DFT-PBEsol gives a sheet of HfSSe an ionization energy of 5.73 eV. WC gives Ni2CoPtAl4 in P4/mmm (using the Ru2CoPtAl4 cell parameters) a calculated band gap of 0.00 eV. SevenNet-0 (machine-learned potential) predicts that LaH2F in P6/mmm (uniaxially strained by -0.8% along [11-20]) has a lowest optical phonon at the zone centre (negative if imaginary) of 41.23 cm⁻¹. DFT-PBEsol predicts that ZnSnO2 in Pm (remark: without LO-TO splitting) has a highest zone-center phonon frequency of 493 cm-1. DFT (r2SCAN) predicts that TiCo2Bi in Fm-3m has a density of states within about 0.2 eV of the Fermi level of 0.396 states/eV per atom, a mean Fermi velocity of 3.343 10⁵ m/s, a spin polarisation near the Fermi level of 49.51 % and a largest spin moment on one atom of 1.410 μB. DFT (r2SCAN) predicts that NbVN2 in Pmm2 has a density of states within about 0.4 eV of the Fermi level of 0.145 states/eV per atom. PET-OMat-S (machine-learned potential) gives MgSnV2O8 in Amm2 a volume of 12.6 Å³/atom. PET-MAD-S 1.6 (machine-learned potential) gives Al2PAs in P-4m2 (+3.6% shear strain between [100] and [001]) an energy relative to the unstrained cell of 5.178 meV/atom and a shear stress of 2.091 GPa. HSE06@PBE predicts that Ca3AsPO8 in R3m (uniaxially strained by +2% along [11-20]) has a calculated smallest direct gap of 6.363 eV. MACE-MPA-0 (machine-learned potential) predicts that Ag2S in Cmcm ((001) biaxial strain, ε = -1.5%) (remark: doubtful: it relaxed to a cell whose proportions differ from the given one's by over 8%) has an energy relative to the unstrained cell of 2.728 meV/atom and a mean in-plane stress, positive in tension of -1.304 GPa. DFT-PBE gives zinc-blende Si0.5Ge0.5 (biaxially strained by -2.25% in the (001) plane, cell otherwise fixed) a lowest optical phonon at the zone centre (negative if imaginary) of 416.3 cm⁻¹. PET-OMAD-S (machine-learned potential) predicts that Sc4YAlN6 in C2 has a volume of 11.3 Å³/atom.